## LaScNpO₆ (P3̄1c, #163)
r2SCAN meta-GGA results
net spin moment: 0.11 Bohr magnetons per atom

## BaZnGa₃ (I4mm, #107)
r2SCAN meta-GGA results
absolute value of eQV_zz/h at the zinc nucleus: 1.64 MHz
highest zero-field quadrupole resonance frequency of the Zn nuclei: 0.491 MHz

## Zr₄IrPd (Cmmm, #65)
r2SCAN meta-GGA results
colour parameter L*: 81
CIELAB red-green coordinate a*: -1
CIELAB b* (+ yellow, − blue): 2
metric chroma C*_ab: 2

## Ca₂PtSn₂ (C2/m, #12)
r2SCAN meta-GGA results
density of states at the Fermi energy including spin-orbit interaction: 0.35 per eV per atom